Calculations on UAu2In (space group Fm-3m) with r2SCAN meta-GGA yield a ΔE$_{f}$ of -0.48 eV/atom.
Calculations on monoclinic Na$_{6}$Br$_{5}$Cl (space group C2/m) with r2SCAN+rVV10 yield an energy above the convex hull of 4 meV atom⁻¹, a cohesive energy E$_{c}$ of 3.15 eV/atom and a density of 3.18 g/cm^3.
With r2SCAN meta-GGA, we obtain for orthorhombic WKO$_{2}$F$_{3}$ (space group Imma) a mean net atomic charge of K from Bader analysis of 0.93 e, a mean net atomic charge of W from Bader analysis of 3.15 e, a mean net atomic charge of O from Bader analysis of -0.95 e and a mean net atomic charge of F from Bader analysis of -0.72 e.
Calculations on K2PuCl4F2 (space group C2/m) with r2SCAN+rVV10 yield a m$_{h}$* along b of 2.8 m₀, a hole eff. mass (7° from ab-plane normal) of 15 m₀ and an effective hole mass along a direction 7° from the a axis of 23 m₀.
With r2SCAN meta-GGA, we obtain for Y6Mg23Ge (space group Fm-3m) a B$_{0}$ of 44 GPa.
Calculations on cubic perovskite cesium strontium fluoride with HSE06 hybrid DFT yield a calculated smallest valence-to-conduction band separation at the same k-point of 8.39 eV and a bandgap calculated with spin–orbit coupling (SOC) of 8.35 eV.
With r2SCAN+U+rVV10 shifted to the HSE06 gap, we obtain for orthorhombic potassium oxopentachloromolybdate(V) (space group Pnma) a photon energy hν at the 1 per micron onset of direct absorption of 3.09 eV, a calculated offset of the absorption onset above the band gap of 0.01 eV, a photon energy hν at the 10 per micron onset of direct absorption of 3.49 eV, an optical absorption coefficient for vertical transitions at a wavelength of 589 nm of 0.00 per μm and a maximum theoretical PV efficiency for a 0.5-micrometer-thick absorber (direct absorption only) of 3.4 %.
Calculations on cubic La-Y-Ni compound LaYNi$_{4}$ (space group F-43m) with r2SCAN meta-GGA yield an ε$_{1}$ at 633 nm of 2.7 and an ε″(633 nm) of 24.
With HSE06 hybrid DFT, we obtain for FeW3(PO4)6 (space group P1) a calculated bandgap energy of 1.46 eV.
With r2SCAN + spin-orbit coupling, we obtain for monoclinic C$_{14}$H$_{12}$BrF$_{3}$O$_{2}$ (space group P2$_{1}$) a magnitude of the valence-band spin splitting of 0.00 meV and a spin splitting Δ$_{CB}$ of 0.00 meV.
With r2SCAN meta-GGA, we obtain for monoclinic ZnBaSbF$_{7}$ (space group P2$_{1}$/c) a mean net atomic charge of Ba from Bader analysis of 1.77 e, a mean net atomic charge of Zn from Bader analysis of 1.50 e, a mean net atomic charge of Sb from Bader analysis of 2.26 e and a mean net atomic charge of F from Bader analysis of -0.79 e.
With r2SCAN meta-GGA, we obtain for rhombohedral Sc-Ni-Rh compound Sc$_{3}$Ni$_{8}$Rh (space group R3m) a mean net atomic charge of Sc from Bader analysis of 1.56 e, a mean net atomic charge of Ni from Bader analysis of -0.50 e and a mean net atomic charge of Rh from Bader analysis of -0.66 e.